{"compound": "alpha-MgCl2", "space_group": "R-3m", "system": "sheet, N = 2 layers", "method": "PBE+D3(BJ)", "calculated band gap [eV]": 5.91, "experiment": "bulk MgCl2 (R-3m): band gap 9.2 eV"}